First-principles data

At the PBE0-D3(BJ) level, gaseous SnMe3(NEt2) shows a dipole moment of 0.64 D, a HOMO energy of -5.65 eV, a computed HOMO-LUMO gap of 5.31 eV, a zero-point energy of 646.6 kJ/mol, a standard entropy at 298 K of 523 J/(mol K) and a harmonic wavenumber of the strongest infrared band of 775 cm-1.
At the CCSD(T)//ωB97X-D3(BJ) level, the electron-attachment-induced fragmentation of vapor-phase MoFCl<sub>3</sub> into MoFCl<sub>2</sub>⁻ and neutral Cl (remark: not checked against measurements) shows a thermochemical threshold energy at 0 K of 1.15 eV.
According to optB88-vdW//rev-vdW-DF2, rock-salt VN (Fm-3m) (remark: not checked against measurements; has imaginary modes) has an energy of formation of -1.16 eV/atom. When VN (Fm-3m) is measured, the formation enthalpy is -217.1 kJ/mol (298.15 K).
According to HSE06, phosphorus-substituted Al<sub>0.75</sub>Sc<sub>0.25</sub>N in the wurtzite structure at an anion-site concentration of 2.08% (σ = 0, single SQS configuration, Al<sub>36</sub>Sc<sub>12</sub>PN<sub>47</sub>) has a longitudinal sound speed along c at open circuit of 9.35 km/s.
At the r²SCAN molecular dynamics level, one impact of a neutral 5 eV H atom on amorphous SiO<sub>2</sub> (1.4 free OH nm⁻²) (incident at 90° to the surface plane, undeflected path 0.34 Å from O and 1.46 Å from Si, respectively 0.6 and 1.2 Å beneath the highest host atom, depth positive below that atom, target temperature 0 K) (remark: one trajectory, not a mean; a learned potential made the glass) shows a kinetic energy of the projectile (at 0.3 fs) of 5.02 eV, a kinetic energy of the projectile (at 2.3 fs) of 4.96 eV, a kinetic energy of the projectile (at 4.4 fs) of 4.50 eV, a kinetic energy of the projectile (at 6.7 fs) of 3.32 eV, a kinetic energy of the projectile (at 8.2 fs) of 1.04 eV and a kinetic energy of the projectile (at 9.9 fs) of 2.82 eV.
According to ωB97M-V/SMD//B3LYP-D4, the second transition state in the aqueous cleavage of the Si-O bond of Si(CH=CH2)(OH)2-OSiH3 (a cluster model of a low-k film or a silane's monolayer) by HF (3 further explicit waters, etchant at 1 mol/L, associative path; at this point: H transfer) has a Si-O Wiberg bond order (bond to the leaving group) of 0.41, an intrinsic atomic orbital charge on the central Si of 1.81 e and an intrinsic atomic orbital charge on the leaving O of -0.91 e.
At the RPBE ΔSCF on r²SCAN+rVV10 geometries level, an O atom (bonded to H and C, and to Si of the surface) of intact adsorbed MeOH on bare NiSi(010), in the setting Pnma, whose b is the shortest axis (coverage 0.89 per nm²) (remark: not checked against measurements; the thin slab distorts; the surface is metastable, as it has a lower form) shows a core-level O 1s binding-energy shift (relative to O bonded to H and C in gaseous MeOH, after adding the adsorbate-free surface's work function) of -0.53 eV.
At the rev-vdW-DF2//r²SCAN+rVV10 level, GaN(0001), with OH on three in four of the top Ga atoms and H2O on the rest, after replacing 1.0 OH per nm² by Cl (1.05 nm² cell) (remark: the polar slab has an unscreened field; the starting surface has a lower form) shows a shift of the vacuum level from the unmodified surface (against the potential deep in the slab) of 0.12 eV.